DFT results

Crystal  System  Functional  Remark  Result
bare Cu(111)  reaction Ru(PhEt)(Et-chd) → RuC8H12* + C8H10* (Ru(PhEt)(Et-chd) = (1-ethyl-1,4-cyclohexadiene)(ethylbenzene)ruthenium), 1.48 nm² cell, gas at 10 Pa  transition-state theory on r2SCAN+rVV10  this method missed its lab check on sticking probabilities; an approximate top, which may be no true saddle; with estimated vibrations  log10 of the first-order pre-exponential factor for reaction of the adsorbed species in s⁻¹ at 250 °C 12.7; base-10 logarithm of the unimolecular rate constant from the adsorbed state in s⁻¹ at 250 °C 4.7
amorphous HfO2 film surface with an areal OH density of 6.7/nm²  reaction O-[C4H12NSi]* + MoO2Cl2 → O-MoOCl2(O[C4H12NSi])* at a full inhibitor layer of bis(dimethylamino)dimethylsilane (bound by SiMe2(NMe2)2 + H* → SiC4H12N* + C2H7N; 1.7 per nm²), A = 1.19 nm², P = 10 Pa  transition-state theory on r2SCAN+rVV10  not checked against measurements; an unconfirmed saddle; one patch of a glass that a learned potential made; with estimated vibrations  log10 of the first-order pre-exponential factor for reaction of the adsorbed species in s⁻¹ at 400 °C 13.2; base-10 logarithm of the unimolecular rate constant from the adsorbed state in s⁻¹ at 400 °C -5.6
clean W(110) surface  reaction Si(OH)(OtBu)3 → Si(OtBu)3* + OH* (Si(OH)(OtBu)3 = tris(tert-butoxy)(hydroxy)silane) at a full inhibitor layer of butanethiol (bound by BuSH → C4H9S* + ½ H2; 6.1 per nm²), less one molecule per cell,, A = 1.48 nm², P = 10 Pa  transition-state theory on r2SCAN+rVV10  not checked against measurements; a surface atom is drawn up, over an unknown barrier; from a constrained structure, not a true saddle; its electronic state is in doubt; the reference layer relaxed to a lower form; with estimated vibrations  log10 of the first-order pre-exponential factor for reaction of the adsorbed species in s⁻¹ at 250 °C 11.5; base-10 logarithm of the unimolecular rate constant from the adsorbed state in s⁻¹ at 250 °C -58.8
TiN(111), with a full layer of O in the places of the next N, and H on one O in three, carrying the product of O-H* + MoOCl4 → O-MoOCl3* + HCl  reaction MoOCl3* + H2 → MoHCl3(OH)*, 0.93 nm² cell, gas at 10 Pa  transition-state theory on r2SCAN+rVV10  not checked against measurements; other bonds change too; the precursor's own reaction is doubtful; with estimated vibrations  log10 of the first-order pre-exponential factor for reaction of the adsorbed species in s⁻¹ at 250 °C 10.4; base-10 logarithm of the unimolecular rate constant from the adsorbed state in s⁻¹ at 250 °C -1.2
clean Ru(0001) surface  reaction [C6H6N]* + CoCp2 → C5H5* + [C6H6N]Co(C5H5)* (CoCp2 = bis(cyclopentadienyl)cobalt) at a full inhibitor layer of aniline (bound by aniline → C6H6N* + ½ H2; 1.9 per nm²), A = 1.57 nm², P = 10 Pa  transition-state theory on r2SCAN+rVV10  not checked against measurements; with estimated vibrations  log10 of the first-order pre-exponential factor for reaction of the adsorbed species in s⁻¹ at 250 °C 11.7; base-10 logarithm of the unimolecular rate constant from the adsorbed state in s⁻¹ at 250 °C 9.4
amorphous SiO2 film surface with an areal OH density of 4.1/nm²  reaction O-[C3H9Si]* + TiI4 → O-TiI3* + [C3H9Si]I at a full inhibitor layer of (dimethylamino)trimethylsilane (bound by SiMe3(NMe2) + H* → SiC3H9* + C2H7N; 2.8 per nm²), A = 1.45 nm², P = 10 Pa  transition-state theory on r2SCAN+rVV10  not checked against measurements; one patch of a glass that a learned potential made; the slab has a lower form; with estimated vibrations  log10 of the first-order pre-exponential factor for reaction of the adsorbed species in s⁻¹ at 400 °C 11.7; base-10 logarithm of the unimolecular rate constant from the adsorbed state in s⁻¹ at 400 °C -6.2
Si(100)-(2×1), with one OH and one H on each dimer, and every OH on the same side of the row  reaction O-[C3H9Si]* + MoCl5 → O-MoCl4* + [C3H9Si]Cl at a full inhibitor layer of (dimethylamino)trimethylsilane (bound by SiMe3(NMe2) + H* → SiC3H9* + C2H7N; 3.4 per nm²), less one molecule per cell,, 1.18 nm² cell, gas at 10 Pa  transition-state theory on r2SCAN+rVV10  not checked against measurements; an electron may have moved between the precursor and the surface; an unconfirmed saddle; its electronic state is in doubt; with estimated vibrations  log10 of the first-order pre-exponential factor for reaction of the adsorbed species in s⁻¹ at 400 °C 11.3; base-10 logarithm of the unimolecular rate constant from the adsorbed state in s⁻¹ at 400 °C -4.3
clean Mo(110) surface  reaction [C6H6N]* + MoF6 → F* + [C6H6N]MoF5* at a full inhibitor layer of aniline (bound by aniline → C6H6N* + ½ H2; 2.6 per nm²), A = 1.54 nm², P = 10 Pa  transition-state theory on r2SCAN+rVV10  not checked against measurements; each molecule is taken to wait as the bound ion; the adsorbed precursor is ionized, so this holds only at about one per cell; with estimated vibrations  log10 of the first-order pre-exponential factor for reaction of the adsorbed species in s⁻¹ at 400 °C 12.3; base-10 logarithm of the unimolecular rate constant from the adsorbed state in s⁻¹ at 400 °C 6.9
a-MoO3 surface (4.1 OH nm⁻²) representing the native oxide of molybdenum  reaction [C5H4N]H* + MoO2Cl2 → [C5H4N]MoO2Cl* + HCl at a full inhibitor layer of pyridine (bound by pyridine → C5H4N* + H*; 2.0 per nm²), A = 1.46 nm², P = 10 Pa  transition-state theory on r2SCAN+rVV10  not checked against measurements; a structure isn't fully relaxed; from a constrained structure, not a true saddle; its electronic state is in doubt; one patch of a glass that a learned potential made; with estimated vibrations  log10 of the first-order pre-exponential factor for reaction of the adsorbed species in s⁻¹ at 400 °C 13.2; base-10 logarithm of the unimolecular rate constant from the adsorbed state in s⁻¹ at 400 °C 3.0
clean Rh(111) surface  reaction MoOCl4 → MoCl4* + O*, A = 0.99 nm², P = 10 Pa  transition-state theory on r2SCAN+rVV10  this method missed its lab check on sticking probabilities; a lower path may exist; a lower, reacted state exists; r2SCAN+rVV10's magnetism here may be an artefact; with estimated vibrations  log10 of the first-order pre-exponential factor for reaction of the adsorbed species in s⁻¹ at 250 °C 13.0; base-10 logarithm of the unimolecular rate constant from the adsorbed state in s⁻¹ at 250 °C 4.3
clean Pt(111) surface  reaction HfCl4 → HfCl3* + Cl* at a full inhibitor layer of butylphosphonic acid (bound by BuPO3H2 → PC4H10O3* + ½ H2; 4.8 per nm²), A = 1.67 nm², P = 10 Pa  transition-state theory on r2SCAN+rVV10  not checked against measurements; from a constrained structure, not a true saddle; the inhibitors move aside, over an unknown barrier; with estimated vibrations  log10 of the first-order pre-exponential factor for reaction of the adsorbed species in s⁻¹ at 250 °C 13.1; base-10 logarithm of the unimolecular rate constant from the adsorbed state in s⁻¹ at 250 °C -6.8
Si-H/NH-terminated β-Si3N4(0001) (6.0 and 6.0 nm⁻², respectively)  reaction MoF6 → MoF5* + F* (opening one of the surface's Si-N bonds), A = 1.50 nm², P = 10 Pa  transition-state theory on r2SCAN+rVV10  this method missed its lab check on sticking probabilities; includes a rearrangement of the surface; the adsorbed molecule has a nearly broken bond; the path was followed in a higher electronic state; with estimated vibrations  log10 of the first-order pre-exponential factor for reaction of the adsorbed species in s⁻¹ at 250 °C 11.4; base-10 logarithm of the unimolecular rate constant from the adsorbed state in s⁻¹ at 250 °C -19.6